Calculated properties

We ran HSE06 hybrid DFT on ScMnBa2Te5 (Cmc21) and found that its theoretical band gap in one spin channel is 1.78 eV.